| crystal | method | remark | electron barrier [eV] | hole barrier [eV] |
|---|---|---|---|---|
| ScGa/AlGaN₂ (0001) | r2SCAN with HSE06 band edges | this method failed its lab check | 0.89 | 3.29 |
| R-3m Y2C(10-14) on I-42d MgGeP2(101) | r2SCAN+rVV10 with HSE06 band edges | this method failed a lab check: a barrier's change between two metals on one substrate | 0.60 | 1.48 |